r²SCAN+rVV10//rev-vdW-DF2 gives the loss of one Br atom from adsorbed BH2Br to the Mo(321) surface, leaving BH2* and Br* (remark: not checked against measurements) a ΔrE for separately adsorbed species of -1.68 eV.

ωB97M-V//ωB97X-D3(BJ) predicts that the gas-phase ligand exchange TaCl5 + SiH2I2 → TaCl4I + SiH2ClI (remark: not checked against measurements) has an enthalpy of activation at 298 K (singlet pathway, from separated reactants) of 65.8 kJ/mol.

r²SCAN+rVV10 predicts that wurtzite GaN alloyed with Mg and W at 37.5% and 12.5% of the cation sites, respectively (zero stress, one Ga24Mg18W6N48 special quasirandom structure (SQS)) (remark: not checked against measurements) has a cell parameter a of 3.297 Å and a unit-cell parameter c of 5.190 Å.

HSE06 on r²SCAN geometries gives a Zn atom (bonded to 4 O; 3.80 Å from the defect) at interstitial H (charge -1; as H on metal; nearest metals In at 1.8 Å, Zn at 2.1 Å, In at 2.8 Å, Ga at 3.1 Å and Zn at 3.3 Å) in amorphous InGaZnO4 (cooled at 270 K/ps) (remark: such values missed their lab check; a learned potential made the glass; usually not the lowest form at this charge; includes a lasting rearrangement of the glass) a ⁶⁷Zn quadrupole coupling constant (C_Q) of -28.3 MHz.